Simulation summary

- C (#227), substitutional B dopant adjacent to a substitutional S dopant, charge 0, spin 1/2, about Cs symmetry, nucleus: S with 3 C at 1.70 to 1.76 Å and 1 B at 1.72 Å, part of the defect and with the most spin: PBEsol on HSE06 geometries (remark: the isotropic part lacks core polarization) ³³S hfcc a_iso 68.6 MHz, b(³³S) [A∥ = a + 2b] 23.6 MHz
- diamond cubic Si (#227), substitutional S dopant adjacent to a Ni interstitial, charge +1, spin 1/2, about C1 symmetry, nucleus: S with 1 Ni at 2.22 Å and 3 Si at 2.29 to 2.49 Å, part of the defect, 2.22 Å from the atom with the most spin: PBEsol on HSE06 geometries (remark: the isotropic part lacks core polarization) ³³S hfcc a_iso 162 MHz, b(³³S) [A∥ = a + 2b] 2.61 MHz
- B4 ZnO, O-site S adjacent to a vacancy on the O sublattice, charge +1, spin 1/2, about Cs symmetry, nucleus: S with 4 Zn at 2.24 to 2.30 Å, part of the defect, 2.24 Å from the atom with the most spin: PBEsol on HSE06 geometries (remark: this charge is never the stable one; the isotropic part lacks core polarization) ³³S hfcc a_iso 15.2 MHz, b(³³S) [A∥ = a + 2b] 4.58 MHz
- wurtzite AlN (#186), N-site S adjacent to Al-site Zr, charge 0, spin 1, about C3v symmetry, nucleus: S with 3 Al at 2.19 Å and 1 Zr at 2.43 Å, part of the defect, 2.43 Å from the atom with the most spin: PBEsol on HSE06 geometries (remark: the isotropic part lacks core polarization) ³³S hfcc a_iso -8.58 MHz, b(³³S) [A∥ = a + 2b] -0.48 MHz